## Nb (Im-3m), Y migration by the vacancy mechanism, on Nb's site, paired with a vacancy of Nb
DFT (r2SCAN) results
Bader charge on Y at the saddle point: 1.20 e
transition-state yttrium magnetic moment: 0 Bohr magnetons
relaxation volume at the saddle point: 1.5 Å3
nearest yttrium-niobium distance at the transition state: 2.94 Å

## hafnon (HfSiO4), Ti_Hf–Y_Hf pair, charge -1, atom: Y with 8 O at 2.22 to 2.41 Å, part of the defect
DFT (r2SCAN) results
QTAIM atomic charge of Y in the ground state: 2.29 e

## cubic Y2O3 (Ia-3), Ge on Y's site next to interstitial O, charge +1, on the Y site with 6 O at 2.25 to 2.33 Å
DFT (r2SCAN) results
net atomic charge from Bader analysis for one Y atom 4.1 Å from the center of the defect: 2.20 e

## Os (P6_3/mmc), Y diffusion via vacancies, substitutional on the Os site, paired with V_Os
DFT (r2SCAN) results
Bader charge on Y at the saddle point: 1.53 e
transition-state yttrium magnetic moment: 0 Bohr magnetons
relaxation volume at the saddle point: 7.8 Å3
nearest yttrium-osmium distance at the transition state: 2.70 Å

## Pd2Si (P-62m), Y migration by the vacancy mechanism, on Pd's site, paired with a vacancy of Pd
DFT (r2SCAN) results
Bader charge on Y at the saddle point: 1.77 e
transition-state yttrium magnetic moment: 0 Bohr magnetons
relaxation volume at the saddle point: 13.2 Å3
nearest yttrium-palladium distance at the transition state: 2.77 Å
nearest yttrium-silicon distance at the transition state: 2.98 Å